{"formula": "Sr₂HfTiO₆", "sg": "#87", "case": "nitrogen dopant on an oxygen site (NO) (4-fold site), 1 in 24", "xc": "PBE", "total spin moment per cell [μ_B]": 1, "maximum local spin moment [μ_B]": 0.555}
{"formula": "HfSnS₄", "sg": "#156", "case": "antimony dopant on a tin site (SbSn), 11.1% Sb", "xc": "PBE+D3(BJ)", "remark": "doubtful: the moment doesn't fit the electron count, so bands are partly filled on this k-mesh", "total spin moment per cell [μ_B]": 0.556, "maximum local spin moment [μ_B]": 0.067}
{"formula": "MgZn3O4", "sg": "Pm", "case": "neutral Mg vacancy, 32-atom cell", "xc": "PBE", "total spin moment per cell [μ_B]": 1.989, "maximum local spin moment [μ_B]": 0.255}
{"formula": "GaAlO₃", "sg": "#161", "case": "lead dopant on a gallium site (PbGa), 1 in 8", "xc": "WC", "total spin moment per cell [μ_B]": 0.926, "maximum local spin moment [μ_B]": 0.237}
{"formula": "HgBrI", "sg": "#115", "case": "tellurium dopant on a bromine site (TeBr), 12.5% Te", "xc": "PBE+D3(BJ)", "total spin moment per cell [μ_B]": 1, "maximum local spin moment [μ_B]": 0.328}
{"formula": "TiO₂", "sg": "#62", "case": "fluorine dopant on an oxygen site (FO) (3-fold site), 12.5% F", "xc": "RPBE", "remark": "doubtful: the moment doesn't fit the electron count, so bands are partly filled on this k-mesh", "total spin moment per cell [μ_B]": 0.750, "maximum local spin moment [μ_B]": 0.331}
{"formula": "Be₂Cd₂HgTe₅", "sg": "#8", "case": "antimony dopant on a tellurium site (SbTe) (next to 1 Cd and 3 Hg), 1 in 15", "xc": "LDA", "remark": "doubtful: the moment doesn't fit the electron count, so bands are partly filled on this k-mesh", "total spin moment per cell [μ_B]": 0.544, "maximum local spin moment [μ_B]": 0.058}
{"formula": "Ga₄SeS₃", "sg": "#6", "case": "neutral vacancy on the gallium sublattice (VGa) (site 4 of 4), 32-atom cell", "xc": "PBE+D4", "remark": "doubtful", "total spin moment per cell [μ_B]": 0.161, "maximum local spin moment [μ_B]": 0.052}
{"formula": "Mg₆CdZnO₈", "sg": "#123", "case": "phosphorus dopant on an oxygen site (PO) (next to 6 Mg), 1 in 16", "xc": "PBEsol", "remark": "doubtful", "total spin moment per cell [μ_B]": 0.462, "maximum local spin moment [μ_B]": 0.148}
{"formula": "Hf₂ZrSe₆", "sg": "#148", "case": "neutral vacancy on the hafnium sublattice (VHf), 36-atom cell", "xc": "PBE", "remark": "doubtful: the moment doesn't fit the electron count, so bands are partly filled on this k-mesh", "total spin moment per cell [μ_B]": 0.808, "maximum local spin moment [μ_B]": 0.124}
{"formula": "Ga₂Al₃As₃Sb₂", "sg": "#8", "case": "neutral vacancy on the antimony sublattice (VSb) (next to 4 Al), 30-atom cell", "xc": "PBEsol", "remark": "doubtful: the moment doesn't fit the electron count, so bands are partly filled on this k-mesh", "total spin moment per cell [μ_B]": 0.549, "maximum local spin moment [μ_B]": 0.039}
{"formula": "HfSnSSe3", "sg": "P3m1", "case": "neutral Sn-on-Se antisite (site 2 of 3), 24-atom cell", "xc": "LDA", "total spin moment per cell [μ_B]": 0.000, "maximum local spin moment [μ_B]": 0.000}
{"formula": "chalcopyrite CuInSe₂", "case": "titanium dopant on an indium site (TiIn), 1 in 8", "xc": "r2SCAN", "total spin moment per cell [μ_B]": 0.960, "maximum local spin moment [μ_B]": 0.753}
{"formula": "Zn2GaAl3O8", "sg": "R-3m", "case": "N substituting for O (next to 2 Al, 1 Ga and 1 Zn), 1 in 16", "xc": "PBEsol", "total spin moment per cell [μ_B]": 0.998, "maximum local spin moment [μ_B]": 0.398}
{"formula": "Na₂Mg₂SbAs", "sg": "#51", "case": "tellurium dopant on an antimony site (TeSb), 1 in 4", "xc": "PBEsol", "remark": "doubtful: the moment doesn't fit the electron count, so bands are partly filled on this k-mesh", "total spin moment per cell [μ_B]": 0.555, "maximum local spin moment [μ_B]": 0.012}
{"formula": "Ag₂InGaTe₄", "sg": "#82", "case": "tin dopant on a gallium site (SnGa), 1 in 4", "xc": "LDA", "remark": "doubtful", "total spin moment per cell [μ_B]": 0.461, "maximum local spin moment [μ_B]": 0.068}